Q: What does DFT (LDA) give for a 2D sheet of HfTiV2O8 (remark: doubtful)?
A: The density of states N(E) averaged over approximately EF ± 0.4 eV is 0.507 states/eV per atom and the spin polarisation near the Fermi level is 92.49 %.

Task: estimate the DFT-PBEsol result for Li4As3PSe8 (space group Cm, no. 8).
Answer: mean atomic volume 20.3 A^3/atom

Q: What does r²SCAN+rVV10 give for the neutral point defect Ga_{Al} in GaAlP2 (space group R3m, no. 160) (supercell size: 28 atoms, reference: pure elements)?
A: The formation energy E_f is 0.13 eV.

Task: estimate the DFT (LDA) result for a (11-20)-oriented Cd2Zn3S3Se2 surface (space group R3m, no. 160) (thickness t = 7.9 Å).
Answer: electron affinity (EA) 4.24 eV

Task: estimate the DFT (LDA) result for a (010)-oriented Cd2HgSeTe2 surface (space group Imm2, no. 44) (thickness t = 6.9 Å).
Answer: electron affinity (EA) 4.20 eV

Task: estimate the hybrid DFT (HSE06) result for HfTiO4 (space group P21/m).
Answer: calculated largest energy gap near the Fermi level 5.214 eV and calculated energy gap between occupied and unoccupied states 5.214 eV
In the lab, HfTiO4 (orthorhombic, Pbcn) shows an optical gap of 3.42 eV (film, annealed, indirect allowed transition, XPS Hf:Ti 0.38:0.62, optical absorption).

Q: What does DFT (r2SCAN) give for the (0001) surface of alpha-quartz SiO2 (space group P3221) (9.1 Å film)?
A: The valence band maximum below the vacuum level is 8.73 eV.
Experiment gives SiO2 (amorphous) an ionisation energy of 9.4 eV.

Q: What does DFT-PBE give for Pb substituting for Sb in YPtSb (space group F-43m) (1 in 8)?
A: The ΔE_sub is 1.05 eV.

Task: estimate the PBEsol+U result for Cu4IBr3 (space group P-43m).
Answer: directionally averaged hole effective mass (harmonic mean) 0.497 m0

Task: estimate the DFT-PBE result for MgZnSi2O6 (space group R3, no. 146).
Answer: static dielectric constant κ 15.7

Q: What does r²SCANh give for LaScTa2O8 (space group Cm, no. 8)?
A: The calculated largest energy gap near the Fermi level is 4.657 eV and the calculated energy gap between occupied and unoccupied states is 4.657 eV.

Task: estimate the DFT-PBEsol result for the (100) surface of Ge3Si (space group P-4m2) (13.9 Å film, hydrogen-capped).
Answer: valence band maximum below the vacuum level 4.33 eV

Q: What does MS2 give for the neutral point defect Sn_{Au} in half-Heusler YAuSn (supercell size: 24 atoms, reference: pure elements) (remark: doubtful: it includes the strain energy of another functional's geometry)?
A: The formation energy E_f is 2.84 eV.

Task: estimate the SevenNet-l3i5+D3(BJ) (machine-learned potential) result for a (100)-oriented Mg2CdHg2S5 surface (space group I-4m2, no. 119) (thickness t = 6.1 Å) (remark: doubtful: the cells may differ in a second way, such as a distortion that only some of them made, so their differences needn't come from the stated change).
Answer: surface energy σ 0.58 J m⁻²

Q: What does PET-OMat-S (machine-learned potential) give for the point defect P_{Ge} (site 5 of 5) in Ge5Si7 (space group R3, no. 146) (substitution level 1/10)?
A: The ΔE_sub is 0.14 eV.

Task: estimate the DFT (r2SCAN) result for the neutral point defect V_{Nb} in bcc niobium (supercell size: 32 atoms, reference: pure elements) (remark: doubtful).
Answer: formation energy E_f 2.57 eV
In experiments on Nb (bcc, Im-3m), the vacancy formation energy is 2.65 eV.

Task: estimate the PBE+D3(BJ) result for the point defect S_{N} (site 2 of 2) in β-tin nitride (substitution level 1/16) (remark: doubtful: it includes the strain energy of another functional's geometry).
Answer: ΔE_sub -0.79 eV

Task: estimate the revPBE result for a (100)-oriented film of W3Ge2Si4 (t_film ≈ 12 Å, surface ∥ parent {112}_tet).
Answer: E_vac − EF 4.56 eV

Task: estimate the DFT-PBEsol result for Y2ScGaN4 (space group C2/m, no. 12).
Answer: density 5.777 g/cm^3, nearest-neighbor distance averaged over all atoms 2.221 Å, lattice constant a 21.68 Å, lattice parameter b 3.257 Å, c-axis length 5.729 Å and β angle of the conventional unit cell 97.74 degrees

Task: estimate the DFT-PBEsol result for WCr2Si6 (space group C222, no. 21).
Answer: mean atomic volume 12.3 A^3/atom

Task: estimate the DFT-PBEsol result for RbAuI3 (space group C2/m, no. 12) (remark: doubtful).
Answer: average nearest-neighbor distance for iodine atoms 2.650 Å

Task: estimate the DFT-PBEsol result for CdZnSSe (space group P3m1, no. 156).
Answer: mean atomic volume 23.4 A^3/atom

Task: estimate the MACE-MPA-0 (machine-learned potential) result for a (11-20)-oriented ScInN2 surface (space group R-3m, no. 166) (thickness t = 4.9 Å).
Answer: surface energy σ 1.90 J m⁻²

Task: estimate the DFT (r2SCAN) result for the point defect Mg_{Ti} in TiWC (space group P3m1, no. 156) (substitution level 1/9).
Answer: lattice constant a 2.999 Å, c-axis length 4.846 Å, avg. dopant–NN distance (3 neighbors) 2.221 Å and change in average atomic volume 0.415 %

Task: estimate the DFT-PBE result for the neutral point defect Ga_{Mn} in manganese gallium selenide (space group I-42m, no. 121) (supercell size: 28 atoms, reference: pure elements).
Answer: formation energy E_f 0.18 eV

Q: What does DFT (r2SCAN) give for the (100) surface of PdAuSn8 (space group C222) (9.9 Å film)?
A: The density of states N(E) averaged over approximately EF ± 0.2 eV is 0.356 states/eV per atom.

Task: estimate the DFT-PBE result for a (100)-oriented TaAsP surface (space group C2/m, no. 12) (thickness t = 16.1 Å).
Answer: E_vac − EF 4.72 eV

Q: What does r²SCAN+D3(BJ) give for the neutral point defect S_{Se} in TiMoS2Se2 (space group P-6m2, no. 187) (24-atom supercell) (remark: doubtful)?
A: The density of states N(E) averaged over approximately EF ± 0.4 eV is 0.310 states/eV per atom.

Task: estimate the DFT-PBEsol result for a (100)-oriented CeAuSb2 surface (space group P4/nmm, no. 129) (thickness t = 8.8 Å).
Answer: highest spin magnetic moment among all atomic sites 0.735 μB

Q: What does rev-vdW-DF2 give for InSbTe3 (space group R3m) (remark: doubtful: it includes the strain energy of another functional's geometry)?
A: The heat of formation is -0.18 eV per atom.

Q: What does DFT-PBE give for a (11-20)-oriented potassium lutetium tetrafluoride surface (space group R-3m, no. 166) (thickness t = 5.9 Å)?
A: The valence band maximum below the vacuum level is 7.87 eV.

Task: estimate the MACE-MPA-0 (machine-learned potential) result for GaSc2InO6 (space group R3, no. 146).
Answer: C44 70.76 GPa, highest Γ-point phonon frequency of the simulation cell 617.2 cm-1, mixing enthalpy with respect to R3 GaIn3O6 and R3 GaSc3O6 10.66 meV per atom, VRH Poisson's ratio 0.309, longitudinal sound velocity vl (polycrystalline) 7.109 km s⁻¹ and speed of sound (shear waves, polycrystal) 3.734 km s⁻¹